Computed values

Crystal; Case; Theory; Remark; Result
a 6-atom Cu cluster on α-cristobalite SiO2(101) with 2.4 OSiMe3 and 2.4 OH per nm²; lowest form found, unreacted with the surface; rev-vdW-DF2; "the same calculation in r2SCAN+rVV10 missed its lab check; may include a change of the surface itself; an atom lies within the surface"; "energy per atom relative to the bulk metal 1.51 eV; binding energy per atom against free atoms (positive if bound) 2.09 eV; energy to split into adsorbed clusters of 4 and 2 atoms 1.60 eV; energy to split into adsorbed clusters of 3 and 3 atoms 2.75 eV"
3-atom Mo nanocluster on the CH3-capped Si(111) surface, one CH3 per top Si atom; lowest-energy isomer identified, without surface reaction; rev-vdW-DF2; "the same calculation in r2SCAN+rVV10 missed its lab check; rests on an intact structure that is metastable against reacting with the surface"; "energy per atom relative to the bulk metal 4.21 eV; binding energy per atom against free atoms (positive if bound) 2.55 eV"
Au_6/O-TiN(111) (full O layer on the next N sites); lowest-energy isomer identified, without surface reaction; PBEsol; "the same calculation in r2SCAN+rVV10 missed its lab check; a larger cell may hold a lower, longer shape; an idealized termination"; "energy per atom relative to the bulk metal 1.38 eV; binding energy per atom against free atoms (positive if bound) 2.36 eV"
6-atom copper cluster on an unsupported MoS2 monolayer with one out of 16 upper-layer S atoms missing; lowest-energy isomer identified, without surface reaction; r2SCAN+rVV10; this method missed its lab check; "energy per atom relative to the bulk metal 1.11 eV; binding energy per atom against free atoms (positive if bound) 3.03 eV"
adsorbed cobalt cluster of 3 atoms on clean monoclinic HfO2(-111); lowest-energy isomer identified, without surface reaction; rev-vdW-DF2; the same calculation in r2SCAN+rVV10 missed its lab check; "energy per atom relative to the bulk metal 2.08 eV; binding energy per atom against free atoms (positive if bound) 3.09 eV"